r2SCAN on r2SCAN+rVV10 geometries gives a surface Hf atom (bonded to 6 O, and to N of the adsorbate; 3.3 Å below the adsorbate-free surface's top heavy atom) beside intact adsorbed 1,2,4-triazole on amorphous HfO2 with 6.7 OH groups/nm² (coverage 0.84 per nm²) (remark: one small patch, and a learned potential made the glass) a ground-state partial charge on Hf from Bader analysis of 2.63 e and a QTAIM charge of Hf in the presence of the core hole, including the hole's charge of 2.77 e.
DFT-LDA gives AlN (wurtzite), B content 4.17% of cation sites ((0001) film at -2% biaxial strain, one quasi-random Al46B2N48 cell, single domain) (remark: not checked against measurements) an elastic tensor component C11 of 443 GPa, an elastic tensor component C12 of 177 GPa, an elastic tensor component C13 of 118 GPa, an elastic tensor component C33 of 440 GPa and an elastic tensor component C44 of 110 GPa.
DFT (PBEsol) gives polar orthorhombic (Pca21) ZrO2 with Y on 6.25% of the cation sites and compensating vacancies on 1.56% of the O sites ((111) film at 0% biaxial strain, one quasi-random Zr30Y2O63 cell, single domain, axis 1 the long one and 3 along the polarization as counted from fluorite) (remark: not checked against measurements) an elastic tensor component C11 of 347 GPa, an elastic tensor component C22 of 364 GPa, an elastic tensor component C33 of 360 GPa, an elastic tensor component C23 of 125 GPa, an elastic tensor component C13 of 113 GPa and an elastic tensor component C12 of 144 GPa.
PBEsol + a Boltzmann size-effect model predicts that tetragonal dizirconium silicide (I4/mcm) (averaged over orientations, single crystal with fully diffuse surfaces) (remark: not checked against measurements; its bulk resistivity comes from a calculation that missed its lab check) has a 295 K resistivity of a 5 nm-thick film of 43.6 μΩ cm, a 295 K resistivity of a 10 nm-thick film of 33.5 μΩ cm, a 295 K resistivity of a 20 nm-thick film of 28.1 μΩ cm and a 295 K resistivity of a 50 nm-thick film of 24.9 μΩ cm.
a collision-limit estimate on r2SCAN-D4//PBE0-D3(BJ) with Lindemann falloff predicts that the gas-phase reaction Al(N(CH3)2)2Cl → Al(N(CH3)2)Cl + N(CH3)2 (remark: not checked against measurements) has a decadic logarithm of the maximum rate coefficient in s⁻¹ at 300 °C in 100 Pa of N2 of -11.7.
harmonic transition-state theory on RPBE//rev-vdW-DF2 gives the surface reaction Mo(PF3)2(ad) → Mo(PF3)(ad) + PF3(ad) on Si-terminated MoSi2(10-11) (hexagonal phase) (remark: only an estimate, as no saddle converged) a log10 of the rate constant of the forward reaction in s⁻¹ at 200 °C of -0.8, a log10 of the rate constant of the forward reaction in s⁻¹ at 300 °C of 1.7, a log10 of the rate constant of the forward reaction in s⁻¹ at 400 °C of 3.5 and a log₁₀(k_−1/s⁻¹), reverse step, per site with θ = 1 for each reacting adsorbate, T = 300 °C of 6.3.
r2SCAN meta-GGA gives a Ga atom (bonded to 4 O; 3.95 Å from the defect) at an O vacancy (charge +2; the missing O was bonded to 1 Ga and 3 Zn; nearest metals Ga at 2.3 Å, Zn at 2.6 Å, Zn at 3.1 Å, Zn at 3.5 Å and Ga at 3.6 Å) in amorphous InGaZnO4 of low density (5.53 g/cm³) (remark: not checked against measurements; a learned potential made the glass; without the cell's charged background, about 0.2 eV higher per unit of positive charge; with the core hole its sign may differ) an initial-state ΔBE(Ga 1s) vs. the Ga mean in the defect-free film of 0.25 eV and a Ga 1s binding energy shift in the initial-state approximation, relative to the same atom without the defect of 0.22 eV.
DFT (PBEsol) predicts that H_i in zinc-blende aluminum arsenide (charge +1) (remark: rough, as an atom is too loosely held to be harmonic) has a k_stretch(H–As) for the nearest As of 11.7 eV/Å², a k_stretch(H–Al) for the nearest Al of 1.6 eV/Å², a H–Al stretching force constant for the 2nd nearest Al atom of 0.1 eV/Å², a k_stretch(H–As) for the 2nd–3rd closest As atoms to H of 0.4 eV/Å² and a H–Al stretching force constant for the 3rd to 4th nearest Al atoms of 0.1 eV/Å².
RPBE on rescaled r2SCAN geometries predicts that an unsupported (001) film with a thickness of 0.84 nm, made of orthorhombic nickel monosilicide (Pnma) (12 atomic layers, both faces Si-terminated and cut 0.59 Å above the next Ni layer, with 5.9 O atoms/nm² adsorbed in an ordered layer on the top face) (remark: not checked against measurements) has a [E(slab + n O) − E(slab) − (n/2) E(O2)]/n without ZPE of -2.65 eV.
PBE0-D3(BJ) gives gaseous Ga(nBu)Cl2 a permanent electric dipole moment of 3.61 D, an E(HOMO) of -8.27 eV, a calculated E_gap (HOMO-LUMO) of 7.43 eV, a ZPE correction to the electronic energy of 328.0 kJ/mol, a S°_298 of 425 J/(mol K) and a harmonic wavenumber of the strongest infrared band of 420 cm⁻¹.
r2SCAN+rVV10 predicts that BCl3 on GaN(0001) terminated by a 3:1 mix of NH2 and NH3 on the top Ga atoms (coverage 0.95 per nm², intact) (remark: the slab has an unscreened polarization field) has a distortion energy of the surface on adsorption of 1.12 eV, a distortion energy of the adsorbate, E_dist,ads of 2.01 eV, an interaction energy between the distorted adsorbate and distorted surface of -4.12 eV, a change in nonlocal dispersion energy on adsorption of -0.36 eV, a change in vibrational zero-point energy (ZPE) due to adsorption of 0.03 eV and a highest harmonic wavenumber of the adsorbate of 868 cm⁻¹.
r2SCAN with a full core hole gives an O atom (neighbours Ga at 1.86 Å (which has 4 O), Zn at 2.03 Å (4 O), Zn at 2.07 Å (4 O), In at 2.30 Å (4 O); 2.62 Å from the defect) at an O vacancy (charge 0; the missing O was bonded to 1 In, 1 Ga and 2 Zn; nearest metals Ga at 1.6 Å, In at 1.7 Å, Zn at 2.4 Å, Zn at 2.5 Å and Zn at 3.5 Å) in amorphous In-Ga-Zn oxide (In:Ga:Zn = 4:1:1) (remark: such values missed their lab check; a learned potential made the glass) a ΔE_onset (O K-edge XAS, relative to the same atom without the defect) of 0.04 eV and a change in oxygen K-edge X-ray absorption centroid energy from that of the same atom without the defect of 0.17 eV.